Simulation summary

MgCdSe2 (space group Cm), (010) surface, 6.4 Å film; r²SCAN; surface energy: 0.48 J/m²
(100) Bi₂Pd₄Ca surface (space group P4₂/mnm, #136), 12.0 Å thin film; WC (remark: doubtful: it includes the strain energy of another functional's geometry); surface energy: 0.89 J/m²
(010) BiSn₂AgNi₃ surface (space group Cm, #8), 8.3 Å thin film; r²SCAN+rVV10 (remark: doubtful: it includes the strain energy of another functional's geometry); surface energy: 1.16 J/m²
Pd5Se (space group C2/m), (010) surface, 4.3 Å film; SevenNet-0 (machine-learned potential); surface energy: 0.82 J/m²
NbRu3Co2Al4 (space group P4mm), (110) surface, 4.2 Å film; r²SCAN (remark: doubtful: the cells may be in different spin or electronic states, so their differences needn't come from the stated change); surface energy: 2.25 J/m²
(100) Cu₄Co₃ surface (space group I4mm, #107), 3.7 Å thin film; MEAM (force field); surface energy: 1.68 J/m²
(010) CuPt₃Mn surface (space group Cmcm, #63), 9.2 Å thin film; r²SCAN+rVV10 (remark: not the ground state; doubtful: it includes the strain energy of another functional's geometry); surface energy: 2.13 J/m²
(100) CdKRbO₂ surface (space group I4mm, #107), 8.0 Å thin film; r²SCAN; surface energy: 0.36 J/m²
(100) Cu₂SiS₃ surface (space group Imm2, #44), 10.9 Å thin film; r²SCAN; surface energy: 0.31 J/m²
(001) Rh₃Ti₂ surface (space group I4/mmm, #139), 14.9 Å thin film; GGA-PBEsol; surface energy: 1.88 J/m²
(001) Zr₂BN surface (space group Cmcm, #63), 6.4 Å thin film; GGA-PBEsol; surface energy: 2.78 J/m²
(112̄0) WCrCN surface (space group P3m1, #156), 4.2 Å thin film; GGA-PBEsol; surface energy: 3.44 J/m²